When an added F atom (bonded to 1 Si at 1.58 Å; 3.9 Å into the amorphous Si4O5N2 from the interface) at an O vacancy with added F (charge 0; spin moment 1 μB; 2.1 Å into the amorphous Si4O5N2 from the interface) in a stack of (001)Si/Si4O5N2 structure is calculated with DFT-HSE06 (remark: one small model of the interface), the IAO partial charge on F in the ground state is -0.54 e. When gaseous Ru(CO)2(PMe3) (name: dicarbonyl(trimethylphosphine)ruthenium) is calculated with binary-encounter-Bethe (BEB) theory on G0W0 levels//ωB97X-D3(BJ) (remark: not checked against measurements), the total ionization cross section at an incident electron energy of 8 eV is 0.634 Å², the total ionization cross section at an incident electron energy of 10 eV is 1.99 Å², the total ionization cross section at an incident electron energy of 12 eV is 3.53 Å², the total ionization cross section at an incident electron energy of 15 eV is 6.09 Å², the total ionization cross section at an incident electron energy of 20 eV is 11.9 Å² and the total ionization cross section at an incident electron energy of 30 eV is 20.1 Å². When amorphous HfO2 with 6.7 F per nm², with adsorbed Si2H6 (molecular adsorption, coverage 0.84 nm⁻²) is calculated with rev-vdW-DF2//r2SCAN+rVV10 (remark: not checked against measurements; one small patch, and a learned potential made the glass; the surface is metastable, as it has a lower form), the E_slab+ads − E_slab − E_ads,free is -0.54 eV. When an Y_Zr-H_i pair in monoclinic zirconia (charge -1, spin 1/2, about C1 symmetry, nucleus: O with 4 Zr at 2.15 to 2.29 Å, 2.15 Å from the atom with the most spin) is calculated with DD-PBE0 on HSE06 geometries (remark: this charge is never the stable one), the isotropic hyperfine parameter a for ¹⁷O is 0.87 MHz, the ¹⁷O dipolar hyperfine coupling T (A∥ = a_iso + 2T) is -6.44 MHz, the nuclear quadrupole coupling constant of ¹⁷O is -0.34 MHz and the Voronoi atomic spin population ρ is 0.075 electrons. When the point defect Rh_Si in NiSi (nickel monosilicide) in Pnma, no. 62 is calculated with PBEsol on r2SCAN geometries (remark: not checked against measurements; may not be converged with the cell's size), the heat of solution of rhodium (references: bulk Rh and bulk Si) is 1.87 eV. When vanadium (V, which isn't a vacancy) on Ga's site in GaAlSb2 in P-4m2 (an ordered alloy) is calculated with r2SCAN+rVV10, the net atomic charge of V from Bader analysis, defect charge state 0 is 1.04 e and the net atomic charge of V from Bader analysis, defect charge state -1 is 0.96 e. We ran PBE0-D3(BJ) on r2SCAN+rVV10 geometries on the reaction Si-H + HBr → Si-Br + H2 of one molecule with one Si-H bond in hydrogenated amorphous silicon-carbon alloy (a-SiC:H) with 42 at.% H (model composition Si40C44H60) (at one Si–H bond of length 1.5 Å chosen for a low saddle-point energy, with nearest neighbours 1 H and 3 C for the attacked atom and 1 Si for the leaving atom) (remark: barely checked against measurements; the glass is a bond-switching model; probably about 0.2 eV too low, to judge by coupled cluster on molecules) and found that its transition-state energy relative to the gas-phase molecule and pristine glass is 0.40 eV. When the point defect Ti_Hf in HfZrO4 (HZO) in Pc, no. 7 (overall spin moment 1 μB when the defect charge is -1, 2 μB when it is -2) is calculated with DFT-HSE06 (remark: the host also self-traps holes; such energies were too low in their lab check), the vertical photoluminescence energy for hole capture at charge -2 is 4.16 eV.